Calculated properties

Neutral Hf on the Y site (Hf_Y) (site 1 of 2) in CaY₂HfP₄ (#10) (supercell size: 32 atoms) was studied in r2SCAN+SOC, where its mean density of states in a window of roughly ±0.4 eV centred on E_F equals 0.132 states/eV per atom. V substituting for Ge (site 2 of 2) in Ge3N4 (P31c) (1 in 12) was studied in r2SCAN+D3(BJ), where its net spin magnetic moment per cell equals 1 μ_B and its largest local spin magnetic moment μ_spin equals 0.801 μ_B. Within r2SCAN+rVV10, the (001) surface of CrSbS3 (Pnma) (6.3 Å film) is found to have a largest local spin magnetic moment μ_spin of 2.909 μ_B. A Sn substitutional on Si (Sn_Si) in CaPd₂GeSi (#107) (sublattice concentration 1/5) was studied in BLYP, where its mean density of states in a window of roughly ±0.4 eV centred on E_F equals 0.506 states/eV per atom. Within HSE, ScHfCu (P4/nmm) is found to have a calculated band gap of 0.00 eV. a (100)-oriented Y₂ScIn₂ surface (#127) (film 7.8 angstroms in thickness) was studied in r²SCAN, where its mean density of states in a window of roughly ±0.2 eV centred on E_F equals 1.181 states/eV per atom. A neutral Tl self-interstitial (Tlᵢ) in BaTlO₆I (#149) (supercell size: 27 atoms) was studied in HSE, where its greatest distance moved by any host atom equals 1.054 Å. a (100)-oriented SnSi₂Ge₃ surface (#12) (film thickness: 17.2 Å, termination: H) was studied in r²SCAN, where its EA equals 3.80 eV. A Ni substitutional on Zn (Ni_Zn) in Ti₂RuZn (#123) (sublattice concentration 1/8) was studied in r²SCAN, where its mean density of states in a window of roughly ±0.4 eV centred on E_F equals 0.577 states/eV per atom. Within HSE06+D3(BJ), P substituting for Se (3-fold site) in BiSb5Se2Te7 (P3m1) (1 in 6) is found to have a calculated largest spacing between adjacent energy levels near the Fermi level of 0.447 eV and a calculated HOMO-LUMO gap of 0.000 eV. Within r²SCAN, a Te substitutional on Br (Te_Br) in NaIBr₂ (#194) (sublattice concentration 1/16) is found to have a unit-cell parameter a of 4.560 Å, a c lattice constant of 16.79 Å, an average of the 4 shortest interatomic distances from the doping site of 3.060 Å and a change in average atomic volume of 1.094 %. Within r²SCAN, Pd substituting for Co in TaCoAl5 (P4/mmm) (1 in 4) is found to have a substitution energy of -0.25 eV. Pb substituting for Ga in Pd7GaAs2 (I4/mmm) (1 in 5) was studied in SevenNet-0 (machine-learned potential), where its substitution energy equals 0.93 eV. Within HSE, a Ta substitutional on vanadium (Ta_V) in NbVO₅ (#11) (doped with 25% tantalum) is found to have a unit-cell parameter a of 4.016 Å, a lattice parameter b of 3.723 Å, a c lattice constant of 12.39 Å, an average of the 5 shortest interatomic distances from the doping site of 1.938 Å and a change in average atomic volume of 0.997 %. A 2D sheet of As₂S₂Se (#14) (1 monolayer) was studied in LDA, where its electron effective mass m* equals 0.68 m₀. Within HSE, ScInGaN₃ (#164) is found to have a calculated largest spacing between adjacent energy levels near the Fermi level of 2.745 eV and a calculated HOMO-LUMO gap of 2.745 eV. Ca2Pb4Te2Se3S (Pmmm) was studied in r²SCAN, where its median optical excitation energy equals 3.392 eV and its mixing energy relative to Ca₂Pb₄Te₃Se₃ and Ca₂Pb₄Se₃S₃ in the Pmmm structure equals 4.497 meV per atom. A neutral Sn vacancy (6-fold site) in Mn3Sn2S2 (R-3m) (28-atom cell) was studied in TM, where its net spin magnetic moment per cell equals 24 μ_B and its largest local spin magnetic moment μ_spin equals 2.173 μ_B. A neutral P vacancy defect (Vac_P) (3-fold site) in CaP₄ (#14) (supercell size: 30 atoms, chemical potential limit: Ca-rich) was studied in r²SCAN, where its formation energy equals 1.07 eV. a (110)-oriented Ag₉Cu surface (#83) (film 13.5 angstroms in thickness) was studied in PET-MAD-S 1.6 (machine-learned potential), where its specific surface energy equals 1.18 J/m^2. Within HSE, neutral Hf on the Mg site (Hf_Mg) in Mg₄HfSnO₈ (#216) (supercell size: 28 atoms) is found to have a mean radial shift ⟨Δr⟩ of the defect's first neighbours (negative if inward) of -0.038 Å and a greatest distance moved by any host atom of 0.275 Å. a (100)-oriented Ni₆SbTe₂ surface (#107) (film 7.5 angstroms in thickness) was studied in BEEF-vdW (remark: doubtful: it includes the strain energy of another functional's geometry), where its specific surface energy equals 1.00 J/m^2. Sr₂TiPd₃As₄ (#115) was studied in HSE, where its formation energy per atom equals -0.97 eV per atom. Within r²SCAN, Ge substituting for As (site 1 of 4) in InAl5P2As4 (P1) (1 in 8) is found to have a calculated largest spacing between adjacent energy levels near the Fermi level of 1.399 eV and a calculated HOMO-LUMO gap of 0.000 eV.